Relaxed structures from a DFT study of C on O's site in ZrO2 (P21/c)

They can include metastable forms and reference structures, such as a clean host or a free molecule. Learned potentials proposed many of the starting structures, and made any amorphous part.

A periodic cell (CO95Zr48, charge +6), relaxed in HSE06:
144
Lattice="-4.2917 -10.4497 -5.2508 4.2917 -10.4497 5.2508 -11.1685 5.2249 5.2802" pbc="T T T"
Zr -3.396 -10.245 -3.709
O -4.969 -9.132 -2.725
O -4.521 -11.819 -2.508
O -4.498 -6.592 -2.495
O -2.576 -14.739 -1.866
O -7.811 -9.576 -1.836
O -2.618 -9.533 -1.838
O -2.666 -4.407 -1.793
Zr -6.087 -10.688 -1.54
Zr -6.041 -5.444 -1.546
Zr -3.797 -13.297 -1.109
Zr -3.842 -8.091 -1.081
Zr -8.938 -8.04 -1.074
O -2.083 -17.358 -0.756
O -7.273 -12.188 -0.774
O -7.251 -6.912 -0.757
O -2.149 -12.082 -0.708
O -2.148 -6.974 -0.732
O -12.432 -6.941 -0.74
O -0.238 -19.631 -0.113
O -5.358 -14.409 -0.099
O -0.235 -14.378 -0.127
O -10.503 -9.176 -0.109
O -5.405 -9.206 -0.088
O -0.197 -9.163 -0.142
O -10.521 -3.976 -0.118
O -5.381 -3.971 -0.094
O -0.232 -3.969 -0.071
O -4.946 -11.743 0.099
O -10.084 -6.5 0.126
O -4.914 -6.512 0.14
O -8.147 -3.373 0.723
O -3.022 -13.942 0.782
O -8.161 -8.726 0.807
O -13.365 -3.537 0.794
O -3.047 -3.545 0.819
O -3.043 -8.827 0.882
Zr -1.315 -18.068 1.123
Zr -6.513 -12.878 1.105
Zr -1.306 -12.861 1.067
Zr -1.331 -7.652 1.098
Zr -11.648 -7.609 1.134
Zr -6.495 -7.593 1.083
Zr -11.723 -2.42 1.121
Zr -1.319 -2.421 1.123
Zr -6.334 -2.633 1.158
Zr -4.265 -10.357 1.415
Zr 0.998 -10.196 1.429
Zr 0.903 -15.468 1.514
Zr -4.204 -15.406 1.543
Zr -4.166 -5.074 1.55
Zr -9.411 -4.999 1.529
Zr 0.926 -5.024 1.535
O -7.643 -0.797 1.508
Zr -4.211 0.214 1.53
Zr -9.359 -10.224 1.564
O -7.683 -6.067 1.82
O -2.574 -0.935 1.84
O -2.543 -16.563 1.872
O -7.622 -11.312 1.863
O -12.868 -6.166 1.899
O -2.532 -6.19 1.896
O -2.526 -11.325 2.056
O -5.833 -14.373 2.527
O -0.653 -14.335 2.514
O -10.914 -9.091 2.532
O -0.622 -9.14 2.47
O -5.747 -3.934 2.54
O -0.672 -3.934 2.54
O -10.952 -3.848 2.509
O -5.842 1.334 2.475
O -5.328 -17.019 2.746
O -0.046 -11.838 2.689
O -5.455 -9.184 2.68
O -10.486 -6.524 2.748
O -5.484 -1.366 2.739
O -10.473 -11.769 2.763
O -5.322 -11.841 2.755
O -5.425 -6.573 2.757
O -0.196 -6.599 2.766
O -10.544 -1.297 2.809
O -8.627 0.978 3.21
O -8.619 -14.802 3.416
O -3.43 -14.632 3.414
O 1.651 -9.567 3.411
O -8.552 -9.505 3.442
O -8.608 -4.246 3.366
O -3.485 -4.415 3.482
Zr -1.352 -10.664 3.605
Zr -6.95 -15.954 3.73
Zr -12.048 -10.658 3.741
Zr -1.74 -5.45 3.74
Zr -12.079 -5.432 3.746
Zr -6.994 -5.395 3.743
Zr -6.922 -10.683 3.754
Zr -6.882 -0.133 3.798
Zr -12.158 -0.245 3.855
Zr -4.812 -13.34 4.131
Zr -9.839 -13.288 4.162
Zr 0.549 -13.334 4.162
Zr -9.832 -8.037 4.16
Zr 0.569 -8.021 4.158
Zr -4.835 -7.842 4.201
Zr -9.826 -2.799 4.171
Zr -4.664 -2.848 4.194
Zr -9.85 2.416 4.218
O -8.117 -1.614 4.39
O -8.1 -12.19 4.455
O 2.206 -12.191 4.462
O -2.988 -7.157 4.499
O -8.13 -6.899 4.491
O -3.185 -11.346 4.574
O -1.034 -9.209 5.105
O -6.246 -3.945 5.148
O -0.687 -11.802 5.313
O -6.246 -9.089 5.275
O -10.919 -11.715 5.399
O -5.823 -11.688 5.416
O -10.931 -6.479 5.368
O -5.788 -6.484 5.388
O -0.645 -6.482 5.39
O -10.958 -1.285 5.415
O -5.765 -1.248 5.387
O -10.936 3.937 5.411
C -3.398 -10.668 5.624
O -3.752 -9.445 5.589
O -9.009 -3.481 6.001
O -9.011 1.636 5.998
O -9.098 -8.705 6.088
O 1.241 -8.717 6.073
O -3.914 -3.527 6.072
Zr -7.437 -7.576 6.399
Zr -2.05 -7.582 6.384
Zr -7.311 -2.359 6.363
Zr -5.122 -5.001 6.831
Zr -5.506 -10.218 6.949
O -8.527 -11.329 7.123
O -3.437 -6.283 7.087
O -8.512 -6.042 7.096
O -8.54 -0.926 7.126
O -6.666 -3.857 7.784
O -6.84 -9.065 7.878
O -6.227 -6.563 8.025
Zr -7.779 -5.434 9.029

A periodic cell (CO95Zr48, charge +4), relaxed in HSE06:
144
Lattice="-4.2917 -10.4497 -5.2508 4.2917 -10.4497 5.2508 -11.1685 5.2249 5.2802" pbc="T T T"
Zr -3.395 -10.245 -3.715
O -4.949 -9.123 -2.729
O -4.509 -11.815 -2.505
O -4.499 -6.576 -2.483
O -2.573 -14.717 -1.876
O -7.794 -9.561 -1.839
O -2.61 -9.527 -1.837
O -2.631 -4.375 -1.817
Zr -6.082 -10.682 -1.544
Zr -6.052 -5.433 -1.527
Zr -3.792 -13.288 -1.107
Zr -3.825 -8.074 -1.079
Zr -8.942 -8.045 -1.075
O -7.281 -12.177 -0.777
O -2.081 -17.317 -0.739
O -2.162 -12.061 -0.678
O -2.132 -6.959 -0.737
O -12.432 -6.925 -0.742
O -7.256 -6.909 -0.746
O -0.232 -19.627 -0.12
O -5.36 -14.385 -0.111
O -0.242 -14.373 -0.124
O -10.506 -9.187 -0.134
O -5.405 -9.192 -0.106
O -0.222 -9.169 -0.113
O -10.524 -3.974 -0.108
O -0.217 -3.965 -0.1
O -5.393 -3.936 -0.102
O -4.954 -11.732 0.094
O -10.086 -6.505 0.137
O -4.923 -6.491 0.147
O -3.032 -13.92 0.8
O -8.163 -8.738 0.802
O -13.357 -3.557 0.783
O -3.032 -3.552 0.806
O -8.163 -3.449 0.784
O -3.066 -8.786 0.878
Zr -1.311 -18.054 1.127
Zr -6.516 -12.872 1.105
Zr -1.334 -12.799 1.137
Zr -1.336 -7.654 1.119
Zr -11.656 -7.608 1.128
Zr -6.485 -7.602 1.094
Zr -6.371 -2.557 1.149
Zr -11.716 -2.424 1.124
Zr -1.32 -2.413 1.108
Zr -4.267 -10.355 1.415
Zr 0.898 -15.46 1.52
Zr -9.384 -10.228 1.542
Zr 0.926 -10.204 1.506
Zr -9.407 -4.998 1.539
Zr -4.183 -5.043 1.547
Zr 0.921 -5.018 1.521
Zr -4.206 0.233 1.522
Zr -4.207 -15.391 1.552
O -7.641 -0.782 1.554
O -7.693 -6.104 1.842
O -2.55 -0.922 1.84
O -2.545 -16.555 1.883
O -7.663 -11.325 1.853
O -12.875 -6.18 1.914
O -2.54 -6.174 1.896
O -2.563 -11.267 2.06
O -5.827 -14.36 2.523
O -0.653 -14.328 2.513
O -10.93 -9.094 2.518
O -0.668 -9.13 2.532
O -10.964 -3.861 2.527
O -5.773 -3.912 2.527
O -0.668 -3.924 2.524
O -5.817 1.352 2.468
O -5.486 -9.169 2.648
O -5.367 -11.829 2.735
O -5.442 -1.359 2.741
O -5.328 -17.011 2.751
O -10.494 -11.774 2.76
O -0.141 -11.81 2.765
O -5.412 -6.582 2.771
O -0.193 -6.574 2.759
O -10.504 -6.538 2.774
O -10.51 -1.309 2.769
O -8.586 1.002 3.192
O -8.617 -14.796 3.406
O -3.434 -14.645 3.429
O -8.58 -9.508 3.427
O 1.692 -9.528 3.403
O -8.624 -4.282 3.399
O -3.489 -4.39 3.471
Zr -6.937 -15.936 3.733
Zr -6.947 -10.692 3.742
Zr -12.047 -10.646 3.747
Zr -6.987 -5.42 3.746
Zr -1.749 -5.439 3.734
Zr -6.901 -0.149 3.734
Zr -12.082 -5.436 3.765
Zr -12.121 -0.241 3.805
Zr -1.536 -10.651 3.851
Zr 0.531 -13.307 4.144
Zr 0.579 -8.011 4.136
Zr -9.847 -13.29 4.157
Zr -4.771 -13.298 4.167
Zr -9.841 -8.043 4.172
Zr -4.817 -7.899 4.216
Zr -9.835 -2.812 4.177
Zr -4.678 -2.839 4.188
Zr -9.833 2.393 4.178
O -8.121 -1.637 4.387
O -8.136 -12.179 4.457
O 2.216 -12.185 4.461
O -2.982 -7.12 4.496
O -8.132 -6.91 4.507
O -3.269 -11.725 4.584
O -0.927 -9.079 5.129
O -6.245 -3.969 5.147
O -6.29 -9.114 5.241
O -0.561 -11.809 5.361
O -10.91 -11.713 5.401
O -5.875 -11.726 5.39
O -3.812 -9.546 5.39
O -10.95 -6.483 5.412
O -5.776 -6.521 5.398
O -0.643 -6.439 5.393
O -10.95 -1.284 5.404
O -5.782 -1.266 5.381
O -10.928 3.94 5.407
C -3.012 -10.697 5.536
O -9.04 -3.494 6.023
O -9.005 1.628 5.977
O -9.093 -8.724 6.082
O 1.302 -8.727 6.069
O -3.913 -3.533 6.064
Zr -7.431 -7.598 6.413
Zr -2.04 -7.575 6.365
Zr -7.339 -2.371 6.359
Zr -5.366 -10.261 6.823
Zr -5.113 -5.007 6.821
O -8.551 -11.36 7.128
O -3.434 -6.277 7.088
O -8.557 -6.083 7.12
O -8.554 -0.928 7.126
O -6.756 -9.098 7.829
O -6.663 -3.865 7.772
O -6.232 -6.565 8.021
Zr -7.777 -5.44 9.022

A periodic cell (CO95Zr48, charge +5, net moment 1 μB), relaxed in HSE06:
144
Lattice="-4.2917 -10.4497 -5.2508 4.2917 -10.4497 5.2508 -11.1685 5.2249 5.2802" pbc="T T T"
Zr -3.423 -10.266 -3.698
O -4.973 -9.131 -2.733
O -4.538 -11.806 -2.527
O -4.494 -6.596 -2.491
O -2.597 -14.766 -1.858
O -7.826 -9.564 -1.841
O -2.633 -9.553 -1.821
O -2.634 -4.375 -1.797
Zr -6.101 -10.675 -1.551
Zr -6.038 -5.47 -1.539
Zr -3.807 -13.304 -1.118
Zr -3.833 -8.089 -1.075
Zr -8.94 -8.016 -1.074
O -2.078 -17.365 -0.768
O -7.286 -12.185 -0.803
O -12.421 -6.957 -0.772
O -2.114 -6.984 -0.767
O -7.242 -6.922 -0.76
O -2.148 -12.107 -0.726
O -0.202 -19.623 -0.128
O -5.38 -14.406 -0.125
O -0.241 -14.391 -0.119
O -10.501 -9.155 -0.068
O -5.395 -9.206 -0.099
O -0.203 -9.167 -0.129
O -5.411 -3.975 -0.1
O -0.246 -3.964 -0.088
O -10.534 -3.935 -0.108
O -4.946 -11.728 0.074
O -10.088 -6.479 0.133
O -4.905 -6.519 0.143
O -8.168 -3.44 0.69
O -3.045 -13.973 0.769
O -8.161 -8.719 0.818
O -3.101 -3.501 0.817
O -3.042 -8.822 0.909
O -13.395 -3.493 0.85
Zr -1.315 -18.073 1.112
Zr -6.517 -12.884 1.063
Zr -1.336 -12.864 1.087
Zr -11.651 -7.594 1.143
Zr -6.465 -7.616 1.12
Zr -1.328 -7.636 1.077
Zr -6.396 -2.604 1.138
Zr -1.363 -2.418 1.112
Zr -11.766 -2.467 1.189
Zr -4.278 -10.366 1.444
Zr -4.23 -15.479 1.49
Zr 0.904 -15.458 1.526
Zr 0.967 -10.205 1.461
Zr -9.39 -5.006 1.538
Zr 0.917 -5.014 1.52
Zr -4.267 0.239 1.534
Zr -9.381 -10.202 1.558
Zr -4.196 -5.07 1.554
O -7.653 -11.304 1.826
O -7.676 -6.095 1.828
O -2.5 -6.125 1.824
O -2.613 -0.924 1.831
O -2.536 -16.588 1.856
O -12.863 -6.127 1.88
O -2.568 -11.402 2.045
O -5.84 -14.413 2.486
O -0.652 -14.338 2.516
O -10.944 -9.081 2.543
O -0.657 -9.135 2.503
O -10.959 -3.876 2.531
O -5.772 -3.916 2.538
O -0.669 -3.915 2.518
O -5.863 1.327 2.518
O -5.572 -9.156 2.604
O -5.358 -11.896 2.665
O -0.119 -11.804 2.701
O -0.18 -6.598 2.725
O -10.473 -1.302 2.667
O -5.547 -1.349 2.708
O -5.353 -17.037 2.752
O -10.452 -11.766 2.785
O -5.39 -6.583 2.782
O -10.501 -6.534 2.76
O -8.629 -14.756 3.45
O -3.429 -14.694 3.376
O -8.591 -9.518 3.432
O 1.657 -9.54 3.398
O -8.602 -4.272 3.366
O -8.617 0.851 3.413
O -3.495 -4.405 3.478
Zr -1.486 -10.597 3.644
Zr -6.958 -15.937 3.721
Zr -12.053 -10.653 3.743
Zr -6.923 -10.618 3.652
Zr -1.75 -5.467 3.72
Zr -6.955 -5.439 3.74
Zr -12.082 -5.435 3.764
Zr -12.105 -0.239 3.788
Zr -6.848 -0.132 3.859
Zr -4.804 -13.438 4.032
Zr 0.511 -13.313 4.142
Zr -9.802 -2.795 4.146
Zr -9.826 -13.264 4.166
O -3.585 -10.276 4.183
Zr -9.851 -8.031 4.178
Zr 0.539 -8.012 4.174
Zr -4.682 -2.855 4.178
Zr -9.862 2.43 4.236
Zr -4.763 -7.954 4.292
O -2.925 -7.138 4.371
O -8.072 -1.687 4.369
O -7.887 -12.17 4.546
O 2.175 -12.168 4.457
O -8.143 -6.911 4.493
C -3.922 -11.217 5.054
O -1.037 -9.184 5.14
O -5.268 -11.509 5.17
O -6.329 -9.182 5.221
O -6.249 -3.961 5.151
O -0.809 -11.796 5.25
O -10.899 -11.715 5.399
O -10.948 -6.489 5.381
O -5.796 -6.5 5.381
O -0.658 -6.491 5.361
O -10.927 -1.273 5.355
O -5.768 -1.242 5.395
O -10.956 3.939 5.404
O -9.028 -3.481 6.008
O -9.098 -8.708 6.094
O 1.257 -8.737 6.062
O -3.95 -3.482 6.067
O -9.051 1.706 6.054
O -4.037 -8.578 6.183
O -3.348 -11.214 6.268
Zr -7.419 -7.584 6.388
Zr -2.212 -7.628 6.375
Zr -7.33 -2.378 6.361
Zr -5.129 -4.993 6.822
Zr -5.258 -10.052 6.922
O -8.554 -11.351 7.142
O -8.527 -6.06 7.096
O -3.386 -6.087 7.064
O -8.513 -0.893 7.093
O -6.67 -3.835 7.796
O -6.739 -9.042 7.862
O -6.225 -6.534 8.03
Zr -7.792 -5.424 9.017

A periodic cell (CO95Zr48, charge +2, net moment 2 μB), relaxed in HSE06:
144
Lattice="-4.2917 -10.4497 -5.2508 4.2917 -10.4497 5.2508 -11.1685 5.2249 5.2802" pbc="T T T"
Zr -3.403 -10.239 -3.72
O -4.966 -9.123 -2.729
O -4.519 -11.806 -2.505
O -4.5 -6.596 -2.485
O -2.601 -14.753 -1.864
O -7.813 -9.566 -1.811
O -2.631 -9.556 -1.817
O -2.641 -4.366 -1.815
Zr -6.082 -10.674 -1.536
Zr -6.056 -5.457 -1.533
Zr -3.806 -13.295 -1.107
Zr -3.826 -8.078 -1.07
Zr -8.939 -8.019 -1.066
O -2.107 -17.367 -0.773
O -7.281 -12.178 -0.797
O -2.13 -12.129 -0.751
O -12.389 -6.981 -0.81
O -2.115 -6.978 -0.761
O -7.236 -6.94 -0.763
O -0.245 -19.639 -0.114
O -5.383 -14.396 -0.118
O -0.234 -14.398 -0.124
O -10.501 -9.161 -0.063
O -5.387 -9.201 -0.093
O -0.217 -9.171 -0.133
O -10.51 -3.95 -0.115
O -5.391 -3.973 -0.092
O -0.222 -3.964 -0.117
O -4.942 -11.721 0.122
O -10.081 -6.483 0.14
O -4.909 -6.509 0.148
O -3.044 -13.97 0.784
O -8.174 -8.711 0.839
O -13.374 -3.527 0.813
O -3.061 -3.518 0.81
O -8.163 -3.405 0.766
O -3.063 -8.782 0.921
Zr -1.333 -18.066 1.114
Zr -6.517 -12.866 1.1
Zr -1.328 -12.858 1.099
Zr -11.649 -7.596 1.128
Zr -6.456 -7.621 1.135
Zr -1.328 -7.642 1.114
Zr -6.369 -2.52 1.079
Zr -11.69 -2.396 1.126
Zr -1.351 -2.4 1.095
Zr -4.249 -15.451 1.529
Zr 0.905 -15.454 1.526
Zr -4.269 -10.34 1.504
Zr 0.935 -10.208 1.483
Zr -9.392 -4.988 1.537
Zr -4.196 -5.042 1.55
Zr 0.908 -5.009 1.515
Zr -4.258 0.248 1.537
Zr -9.377 -10.211 1.58
O -7.665 -11.319 1.844
O -7.666 -6.081 1.819
O -2.503 -6.119 1.841
O -2.569 -0.906 1.844
O -2.549 -16.577 1.863
O -12.858 -6.137 1.868
O -2.543 -11.377 1.951
O -0.667 -14.363 2.503
O -5.823 -14.348 2.508
O -10.954 -9.076 2.538
O -0.644 -9.12 2.507
O -10.961 -3.861 2.515
O -5.772 -3.88 2.513
O -0.666 -3.905 2.51
O -5.857 1.343 2.539
O -0.004 -11.803 2.639
O -5.625 -9.122 2.583
O -5.375 -11.834 2.736
O -10.495 -6.532 2.749
O -5.574 -1.328 2.722
O -5.348 -17.025 2.764
O -10.507 -11.771 2.776
O -5.377 -6.57 2.781
O -0.187 -6.58 2.751
O -10.496 -1.306 2.755
O -8.643 -14.795 3.439
O -3.456 -14.713 3.428
O 1.672 -9.542 3.412
O -8.623 -4.297 3.394
O -8.622 0.794 3.354
O -8.617 -9.537 3.453
O -3.498 -4.385 3.481
Zr -6.929 -15.901 3.722
Zr -1.516 -10.758 3.693
Zr -12.073 -10.666 3.75
Zr -6.947 -10.691 3.748
Zr -1.752 -5.46 3.736
Zr -6.944 -5.436 3.732
Zr -12.076 -5.436 3.751
Zr -12.105 -0.235 3.78
Zr -6.875 -0.121 3.86
Zr -4.73 -13.3 4.147
Zr 0.466 -13.285 4.128
O -3.65 -10.14 4.088
Zr -9.853 -13.287 4.172
Zr -9.846 -8.035 4.174
Zr 0.495 -8.048 4.168
Zr -9.819 -2.8 4.156
Zr -4.69 -2.838 4.173
Zr -9.825 2.38 4.168
Zr -4.733 -7.991 4.268
O -2.92 -7.113 4.379
O -8.074 -1.7 4.383
O -8.151 -12.18 4.459
O 2.199 -12.172 4.45
O -8.127 -6.922 4.472
C -3.461 -11.294 4.808
O -6.245 -3.956 5.138
O -6.316 -9.166 5.175
O -1.049 -9.196 5.164
O -0.58 -11.753 5.397
O -10.943 -11.72 5.408
O -5.904 -11.695 5.392
O -10.945 -6.485 5.356
O -5.787 -6.498 5.369
O -0.664 -6.482 5.381
O -10.941 -1.276 5.393
O -5.771 -1.245 5.405
O -10.924 3.935 5.396
O -9.04 -3.472 6.025
O -9.031 1.681 6.016
O -9.09 -8.704 6.085
O 1.25 -8.728 6.067
O -3.95 -3.473 6.066
O -3.392 -11.163 6.172
O -4.064 -8.547 6.192
Zr -7.397 -7.586 6.385
Zr -2.22 -7.638 6.372
Zr -7.343 -2.382 6.363
Zr -5.266 -10.16 6.763
Zr -5.114 -5.001 6.81
O -3.352 -6.054 7.042
O -8.555 -11.349 7.125
O -8.501 -6.05 7.077
O -8.537 -0.893 7.092
O -6.722 -9.076 7.807
O -6.671 -3.856 7.775
O -6.207 -6.559 8.018
Zr -7.788 -5.444 9.01

A periodic cell (CO95Zr48, charge +3, net moment 1 μB), relaxed in HSE06:
144
Lattice="-4.2917 -10.4497 -5.2508 4.2917 -10.4497 5.2508 -11.1685 5.2249 5.2802" pbc="T T T"
Zr -3.398 -10.235 -3.72
O -4.967 -9.119 -2.729
O -4.526 -11.803 -2.507
O -4.502 -6.587 -2.485
O -2.597 -14.75 -1.869
O -7.813 -9.565 -1.825
O -2.63 -9.55 -1.819
O -2.616 -4.374 -1.815
Zr -6.082 -10.67 -1.534
Zr -6.06 -5.446 -1.535
Zr -3.806 -13.295 -1.109
Zr -3.828 -8.077 -1.072
Zr -8.939 -8.014 -1.07
O -2.101 -17.363 -0.77
O -7.279 -12.174 -0.799
O -12.394 -6.982 -0.81
O -2.114 -6.975 -0.761
O -7.24 -6.926 -0.764
O -2.132 -12.12 -0.746
O -0.251 -19.634 -0.113
O -5.381 -14.395 -0.118
O -0.233 -14.395 -0.127
O -10.498 -9.161 -0.07
O -5.386 -9.197 -0.095
O -0.212 -9.169 -0.127
O -10.525 -3.96 -0.111
O -0.222 -3.964 -0.117
O -5.399 -3.938 -0.114
O -4.94 -11.719 0.122
O -10.085 -6.488 0.144
O -4.912 -6.494 0.146
O -3.04 -13.971 0.773
O -8.167 -8.713 0.826
O -13.375 -3.525 0.81
O -3.063 -3.513 0.808
O -8.17 -3.417 0.762
O -3.057 -8.791 0.922
Zr -1.331 -18.062 1.122
Zr -6.519 -12.863 1.097
Zr -1.329 -12.859 1.086
Zr -11.652 -7.597 1.131
Zr -6.457 -7.62 1.132
Zr -1.334 -7.631 1.099
Zr -6.386 -2.534 1.095
Zr -11.69 -2.4 1.124
Zr -1.333 -2.4 1.106
Zr 0.909 -15.464 1.519
Zr -4.251 -15.443 1.528
Zr -4.266 -10.345 1.507
Zr 0.957 -10.206 1.477
Zr -9.396 -4.999 1.543
Zr 0.914 -5.008 1.513
Zr -4.252 0.244 1.538
Zr -9.373 -10.208 1.573
Zr -4.2 -5.046 1.555
O -7.664 -11.317 1.842
O -7.671 -6.09 1.827
O -2.507 -6.115 1.838
O -2.583 -0.913 1.835
O -2.55 -16.566 1.866
O -12.859 -6.137 1.872
O -2.536 -11.392 1.987
O -5.831 -14.35 2.51
O -0.644 -14.344 2.508
O -10.952 -9.079 2.534
O -0.657 -9.123 2.506
O -10.961 -3.863 2.518
O -5.774 -3.881 2.515
O -0.664 -3.904 2.51
O -5.85 1.345 2.526
O -5.614 -9.123 2.584
O -5.376 -11.836 2.736
O -0.113 -11.825 2.708
O -0.188 -6.583 2.744
O -10.485 -1.313 2.748
O -5.565 -1.325 2.703
O -5.351 -17.016 2.766
O -10.504 -11.774 2.77
O -5.374 -6.566 2.779
O -10.499 -6.533 2.761
O -8.615 0.791 3.346
O -8.65 -14.795 3.436
O -3.443 -14.668 3.418
O 1.653 -9.555 3.417
O -8.613 -9.53 3.447
O -8.621 -4.299 3.396
O -3.497 -4.385 3.478
Zr -6.94 -15.907 3.725
Zr -12.065 -10.658 3.742
Zr -6.949 -10.689 3.745
Zr -1.496 -10.652 3.69
Zr -1.752 -5.458 3.735
Zr -6.947 -5.44 3.736
Zr -12.077 -5.43 3.755
Zr -12.078 -0.247 3.775
Zr -6.87 -0.12 3.856
Zr -4.768 -13.311 4.143
Zr 0.539 -13.32 4.138
O -3.617 -10.159 4.07
Zr -9.853 -13.285 4.171
Zr -9.842 -8.037 4.174
Zr 0.516 -8.02 4.173
Zr -9.814 -2.803 4.152
Zr -4.686 -2.838 4.176
Zr -9.822 2.375 4.164
Zr -4.736 -7.984 4.267
O -2.916 -7.114 4.376
O -8.069 -1.704 4.383
O -8.149 -12.179 4.458
O 2.205 -12.18 4.452
O -8.131 -6.919 4.486
C -3.434 -11.324 4.788
O -1.049 -9.188 5.148
O -6.245 -3.958 5.14
O -6.311 -9.17 5.174
O -0.659 -11.768 5.311
O -10.941 -11.718 5.407
O -5.893 -11.704 5.384
O -10.944 -6.484 5.384
O -5.788 -6.502 5.37
O -0.66 -6.479 5.38
O -10.935 -1.277 5.386
O -5.767 -1.245 5.398
O -10.927 3.938 5.396
O -9.04 -3.483 6.031
O -9.03 1.677 6.01
O -9.089 -8.712 6.088
O 1.24 -8.719 6.072
O -3.95 -3.474 6.063
O -3.379 -11.176 6.151
O -4.055 -8.556 6.179
Zr -7.394 -7.596 6.387
Zr -2.225 -7.625 6.376
Zr -7.336 -2.378 6.361
Zr -5.253 -10.166 6.753
Zr -5.118 -4.998 6.808
O -3.36 -6.058 7.043
O -8.551 -11.354 7.126
O -8.529 -6.078 7.097
O -8.539 -0.899 7.092
O -6.712 -9.086 7.803
O -6.684 -3.862 7.777
O -6.217 -6.561 8.016
Zr -7.779 -5.436 9.013

A periodic cell (CO95Zr48, charge +1, net moment 1 μB), relaxed in HSE06:
144
Lattice="-4.2917 -10.4497 -5.2508 4.2917 -10.4497 5.2508 -11.1685 5.2249 5.2802" pbc="T T T"
Zr -3.398 -10.236 -3.734
O -4.958 -9.112 -2.747
O -4.518 -11.788 -2.497
O -4.505 -6.566 -2.5
O -2.592 -14.728 -1.875
O -2.598 -9.522 -1.888
O -7.792 -9.553 -1.839
O -2.607 -4.315 -1.846
Zr -6.076 -10.676 -1.513
Zr -6.057 -5.455 -1.526
Zr -3.81 -13.276 -1.094
Zr -3.812 -8.078 -1.108
Zr -8.954 -8.043 -1.086
O -2.115 -17.359 -0.77
O -7.286 -12.145 -0.76
O -12.414 -6.956 -0.778
O -7.274 -6.909 -0.763
O -2.121 -6.921 -0.774
O -2.154 -12.086 -0.71
O -0.241 -19.635 -0.124
O -5.369 -14.387 -0.114
O -0.235 -14.399 -0.124
O -10.526 -9.18 -0.098
O -5.384 -9.175 -0.119
O -0.212 -9.179 -0.132
O -5.376 -3.959 -0.12
O -0.217 -3.961 -0.14
O -10.512 -3.95 -0.105
O -4.945 -11.718 0.141
O -4.924 -6.503 0.133
O -10.097 -6.501 0.154
O -2.993 -8.828 0.711
O -3.021 -13.999 0.759
O -8.197 -8.743 0.794
O -8.163 -3.569 0.81
O -13.359 -3.545 0.791
O -3.047 -3.531 0.78
Zr -1.341 -18.06 1.109
Zr -6.485 -12.839 1.129
Zr -1.351 -12.831 1.131
Zr -11.663 -7.61 1.132
Zr -6.491 -7.622 1.119
Zr -1.33 -7.634 1.088
Zr -6.375 -2.568 1.137
Zr -11.684 -2.401 1.133
Zr -1.343 -2.396 1.103
O -7.688 -0.916 1.238
Zr -4.243 -15.429 1.539
Zr 0.904 -15.449 1.52
Zr -4.255 -10.217 1.545
Zr 0.916 -10.218 1.521
Zr -4.19 -5.053 1.543
Zr 0.908 -5.006 1.514
Zr -4.253 0.225 1.517
Zr -9.39 -10.224 1.566
Zr -9.401 -5.023 1.562
O -2.559 -16.585 1.876
O -7.703 -11.365 1.867
O -12.875 -6.168 1.886
O -7.7 -6.155 1.879
O -2.533 -6.175 1.869
O -2.576 -0.929 1.855
O -2.65 -11.492 2.041
O -5.809 -14.343 2.518
O -0.649 -14.328 2.508
O -10.965 -9.098 2.523
O -5.819 -9.132 2.507
O -0.642 -9.094 2.5
O -5.762 -3.969 2.549
O -10.96 -3.882 2.523
O -0.651 -3.883 2.495
O -5.832 1.322 2.516
O -0.209 -11.774 2.748
O -5.358 -17.018 2.773
O -10.524 -11.786 2.774
O -5.37 -11.798 2.794
O -10.527 -6.559 2.787
O -5.356 -6.587 2.761
O -0.188 -6.558 2.755
O -5.495 -1.372 2.755
O -10.501 -1.33 2.759
O -3.4 -9.353 3.277
O -8.597 0.829 3.333
O -8.635 -14.775 3.432
O -3.421 -14.662 3.415
O -8.639 -9.541 3.436
O 1.685 -9.533 3.407
O -8.621 -4.324 3.43
O -3.438 -4.311 3.416
Zr -6.932 -15.897 3.74
Zr -12.079 -10.662 3.748
Zr -6.947 -10.689 3.743
Zr -1.777 -10.593 3.736
Zr -1.742 -5.443 3.749
Zr -6.926 -5.463 3.755
Zr -12.085 -5.439 3.762
Zr -12.082 -0.232 3.754
Zr -6.871 -0.155 3.819
Zr 0.494 -13.269 4.133
Zr -4.657 -8.039 4.149
Zr -9.846 -13.286 4.169
Zr -4.689 -13.292 4.225
Zr -9.845 -8.057 4.183
Zr 0.494 -8.044 4.154
Zr -4.661 -2.855 4.185
Zr -9.818 -2.824 4.155
Zr -9.815 2.367 4.152
O -8.086 -1.704 4.393
O -8.162 -12.164 4.486
O 2.181 -12.151 4.468
O -8.143 -6.929 4.498
O -2.972 -6.886 4.509
C -3.279 -11.528 5.103
O -6.252 -9.17 5.128
O -1.07 -9.148 5.147
O -6.238 -3.944 5.147
O -0.655 -11.753 5.371
O -10.95 -11.721 5.407
O -5.887 -11.72 5.404
O -10.96 -6.495 5.416
O -5.808 -6.48 5.393
O -0.628 -6.475 5.394
O -10.943 -1.28 5.396
O -5.785 -1.253 5.408
O -10.938 3.933 5.397
O 1.252 -8.752 6.044
O -3.937 -8.694 6.043
O -9.052 -3.496 6.043
O -3.901 -3.523 6.049
O -9.032 1.663 6
O -9.064 -8.741 6.064
Zr -7.373 -7.593 6.371
Zr -2.208 -7.598 6.365
Zr -7.351 -2.39 6.363
Zr -5.191 -10.175 6.712
Zr -5.111 -5.003 6.8
O -8.568 -11.363 7.127
O -8.556 -6.116 7.119
O -3.403 -6.122 7.12
O -8.553 -0.905 7.1
O -6.674 -9.095 7.761
O -6.676 -3.876 7.769
O -6.221 -6.567 8.024
Zr -7.78 -5.445 9.008
